[HSE06 hybrid DFT] wurtzite GaN (space group P63mc), Fe on Ga's site next to Zn on Ga's site, charge 0, spin 2, about C1 symmetry, nucleus: Ga with 4 N at 1.94 to 1.96 Å, 3.2 Å from the atom with the most spin (remark: the isotropic part lacks core polarization): ⁶⁹Ga A-tensor eigenvalue of least magnitude = 20.9 MHz, gallium-69 hyperfine parameter along the principal axis of second-strongest coupling = 21.6 MHz, largest-magnitude principal value of the ⁶⁹Ga hyperfine tensor = 26.5 MHz